Computed values

amorphous In-Ga-Zn-O (In:Ga:Zn = 3:1:2), O atom (neighbours In at 2.07 Å (which has 5 O), In at 2.08 Å (4 O), In at 2.19 Å (6 O); 2.3 Å from the defect) at an O vacancy holding one H (charge +1; as H on metal; the missing O was bonded to 2 In and 1 Ga; nearest metals Ga at 1.8 Å, In at 2.2 Å, In at 2.4 Å, Ga at 3.4 Å and Zn at 3.5 Å); LAK ΔSCF on r²SCAN geometries (remark: not checked against measurements; a learned potential made the glass; without the cell's charged background, about 0.2 eV higher per unit of positive charge); core-level O 1s binding-energy shift (relative to its element's mean in the defect-free film): -0.22 eV
α-cristobalite SiO2(101) with 4.9 Q³ silanols/nm², O atom (in F4HOW; bonded to H and W; donating an H bond to O) of the adsorbed product of the step O-WF5* + H2O → O-WF4(OH)* + HF (earlier: WF6 binds at O-H and loses F as HF), areal coverage of 0.61 per square nanometer; r²SCAN ΔSCF on r²SCAN+rVV10 geometries (remark: not checked against measurements; the product may have lower forms); core-level O 1s binding-energy shift (relative to O bonded to 2 H in gaseous H2O): -1.54 eV; initial-state part of the O 1s shift (relative to O bonded to 2 H in gaseous H2O): 1.68 eV; final-state (screening) part of the O 1s shift (relative to O bonded to 2 H in gaseous H2O): -3.22 eV
Cl–Si(100)(2×1) with one Si–Cl bond per dimer atom, O atom (in C3H6O2; bonded to H and C) of reacted EtCOOH (inserted into a surface Si-Si bond), areal coverage of 0.85 per square nanometer; PBEsol ΔSCF on r²SCAN+rVV10 geometries (remark: not checked against measurements; other products may be lower); core-level O 1s binding-energy shift (relative to O bonded to H and C in gaseous EtCOOH): -1.76 eV
amorphous InGaZnO4 capped with amorphous HfO2, O atom (bonded to 1 O at 1.48 Å and 3 Hf at 2.18 to 2.66 Å; 5.3 Å from the defect's centre; 4.0 Å into the amorphous HfO2 from the interface) at an O vacancy with added 2 F (charge +2; 0.9 Å into the amorphous HfO2 from the interface) in a stack; r²SCAN ΔSCF on HSE06 geometries (remark: atoms' shifts narrowly missed their lab check; one small model of the interface; includes a wider rearrangement of the stack; atoms move off their sites; a final state kept from drawing electrons into an empty level); core-level O 1s binding-energy shift (relative to the same atom without the defect): 2.90 eV
monoclinic HfO2(010) sandwiched between TiN(001) electrodes, O atom (bonded to 2 Hf at 1.97 to 2.10 Å and 1 Ti at 2.08 Å; 3.0 Å from the defect's centre; 2.0 Å into the monoclinic HfO2(010) from the electrode's outer plane) at interstitial F (2.0 Å into the monoclinic HfO2(010) from the electrode's outer plane) in a stack; r²SCAN ΔSCF (remark: atoms' shifts narrowly missed their lab check; one small model of the interface; the stack has a lower, rebuilt form; includes a wider rearrangement of the stack; atoms move off their sites); core-level O 1s binding-energy shift (relative to the same atom without the defect): -0.76 eV
monoclinic ZrO2 (P21/c), Cl on O's site next to interstitial O, charge +1, on the O site with 3 Zr at 2.05 to 2.16 Å, atom: O with 1 O at 1.49 Å and 2 Zr at 2.14 to 2.26 Å, part of the defect; PBEsol ΔSCF on r²SCAN geometries (remark: such values missed their lab check); core-level O 1s binding-energy shift (relative to the mean over O's sites in the perfect crystal): 2.01 eV
amorphous indium-zinc oxide (1:3 In:Zn), O atom (neighbours Zn at 1.95 Å (which has 5 O), Zn at 1.96 Å (4 O), Zn at 1.97 Å (5 O), Zn at 1.97 Å (4 O)), defect-free quenched configuration #2; LAK ΔSCF on r²SCAN geometries (remark: not checked against measurements; a learned potential made the glass); core-level O 1s binding-energy shift (relative to its element's mean in the defect-free film): 0.11 eV
clean (110)-oriented NiAl surface, O atom (in CO; bonded to C) of reacted Cr(CO)6 (split into C5CrO5 (on Al and Ni) and CO (on Ni)), areal coverage of 1.08 per square nanometer; RPBE ΔSCF on r²SCAN+rVV10 geometries (remark: not checked against measurements; other products may be lower); core-level O 1s binding-energy shift (relative to O bonded to C in gaseous Cr(CO)6, after adding the adsorbate-free surface's work function): -2.79 eV